First-principles data

When cubic ZnNi2Zr in Fm-3m, No. 225 is calculated with r2SCAN meta-GGA, the average Bader volume per Zr atom is 12.8 Å3, the average Bader volume per Ni atom is 14.6 Å3 and the average Bader volume per Zn atom is 13.2 Å3.